First-principles data

r²SCAN+U run on VCrY2O8 (space group F222, orthorhombic) finished: average phonon frequency of the Y atoms = 181 cm-1, average phonon frequency of the Cr atoms = 401 cm-1, average phonon frequency of the V atoms = 431 cm-1, average phonon frequency of the O atoms = 429 cm-1
r²SCAN run on PtZnCuO4 (space group Imma, orthorhombic) finished: average phonon frequency of the Cu atoms = 216 cm-1, average phonon frequency of the Zn atoms = 178 cm-1, average phonon frequency of the Pt atoms = 204 cm-1, average phonon frequency of the O atoms = 483 cm-1
r²SCAN run on GaInS2 (space group I4/mcm, tetragonal) finished: average phonon frequency = 185 cm-1, equivalent Debye temperature for the first phonon frequency moment = 356 K, widest phononic band gap = 71 cm-1, energy of zero-point lattice vibrations = 34.5 meV atom⁻¹, cv at 298 K = 0.368 J/(g K)
r²SCAN run on La2B4O9 (space group P-1, triclinic) finished: average phonon frequency of the La atoms = 141 cm-1, average phonon frequency of the B atoms = 843 cm-1, average phonon frequency of the O atoms = 536 cm-1
r²SCAN run on Ag3GeP7 (space group P2_1/m, monoclinic) finished: average phonon frequency of the Ag atoms = 95 cm-1, average phonon frequency of the Ge atoms = 154 cm-1, average phonon frequency of the P atoms = 309 cm-1
r²SCAN run on V3Se4 (space group C2/m, monoclinic) finished: average phonon frequency of the V atoms = 204 cm-1, average phonon frequency of the Se atoms = 164 cm-1
r²SCAN+rVV10 run on MoCs2Se4 (space group Pnma, orthorhombic) finished: average phonon frequency of the Cs atoms = 56 cm-1, average phonon frequency of the Mo atoms = 241 cm-1, average phonon frequency of the Se atoms = 124 cm-1
r²SCAN run on UCrSe3 (space group Pnma, orthorhombic) finished: average phonon frequency of the Cr atoms = 179 cm-1, average phonon frequency of the U atoms = 78 cm-1, average phonon frequency of the Se atoms = 137 cm-1